Simulation summary

a 4-atom Mg cluster on bare Ge(100), with buckled dimers (p(2×2)) (lowest form found, unreacted with the surface) was studied in HSE06+D3(BJ)//r²SCAN+rVV10 (remark: the same calculation in r2SCAN+rVV10 missed its lab check; an atom lies within the surface; the flat form isn't level), where its binding energy per atom against isolated adatoms (positive if bound) equals 0.20 eV, its binding energy per atom against free atoms (positive if bound) equals 1.96 eV and its energy to split into adsorbed clusters of 2 and 2 atoms equals 0.39 eV.
Within r²SCAN+rVV10, a 6-atom Nb cluster on Rh(111) (lowest form found, unreacted with the surface) (remark: this method missed its lab check; the slab's magnetism may be an artefact) is found to have a binding energy per atom against isolated adatoms (positive if bound) of -0.25 eV, an energy per atom relative to the bulk metal of 0.18 eV, a binding energy per atom against free atoms (positive if bound) of 6.58 eV, an energy to split into adsorbed clusters of 4 and 2 atoms of 0.10 eV and an energy to split into adsorbed clusters of 3 and 3 atoms of 0.01 eV.
Within rev-vdW-DF2, a 5-atom Nb cluster on monolayer 1T-HfS2 (lowest form found, unreacted with the surface) (remark: the same calculation in r2SCAN+rVV10 missed its lab check) is found to have a binding energy per atom against isolated adatoms (positive if bound) of 0.34 eV and an energy per atom relative to the bulk metal of 1.78 eV.
Within DFT-PBEsol, monolayer WS2 with an adsorbed Ti_3 cluster (lowest-lying isomer found, unreacted with the support) (remark: the same calculation in r2SCAN+rVV10 missed its lab check; the intact adatom is only metastable; rests on an intact structure that is metastable against reacting with the surface; a cluster reacted with the surface in this method) is found to have a binding energy per atom against isolated adatoms (positive if bound) of 1.71 eV and an energy to detach one atom as an isolated adatom of 3.49 eV.